Computed values

Zn$_2$Ge$_3$O$_8$, (100)-oriented slab, about 10 Å thick (on the ordered crystal's own axes); DFT-HSE06; VBM depth below vacuum 7.76 eV
Sn$_2$PtS$_4$Se$_2$, neutral tin vacancy defect (Vac$_\text{Sn}$) (next to 3 S and 3 Se) in a sheet, 27-atom cell; rev-vdW-DF2 (remark: doubtful); VBM depth below vacuum 6.17 eV
Ba$_2$N$_2$At [C2/c], (010) facet, 8.8 Å film; DFT-PBEsol; VBM depth below vacuum 2.32 eV
RbCuO2 [C2/c], (100) surface, 6.4 Å film; DFT-PBEsol; VBM depth below vacuum 2.71 eV
CuAl2AsSe2 [I-4m2], (100) surface, 3.9 Å film; PBEsol+D3(BJ); VBM depth below vacuum 4.72 eV
CuCrS$_2$ [R3m], (11$\bar{2}$0) facet, 6.9 Å film; DFT-r2SCAN; VBM depth below vacuum 5.04 eV
ZrSn$_3$S$_7$Se [Pm], two-dimensional (2D) nanosheet, 1 layer; HSE06+D3; VBM depth below vacuum 6.77 eV
InGaF$_6$ [R$\bar{3}$], (11$\bar{2}$0) facet, 10.3 Å film; GAM; VBM depth below vacuum 9.60 eV